Crystal  System  Functional  Remark  Quadrupole coupling C_Q of ⁷¹Ga [MHz]
a-InGaZnO (In:Ga:Zn = 4:2:3)  Ga atom (bonded to 4 O; 3.34 Å from the defect) at an O vacancy holding two H (charge +2; as one H on metal and a hydroxyl; the missing O was bonded to 4 In; nearest metals In at 2.1 Å, In at 2.3 Å, In at 2.6 Å, In at 2.6 Å and In at 3.3 Å)  HSE06 on r²SCAN geometries  such values missed their lab check; a learned potential made the glass  20.9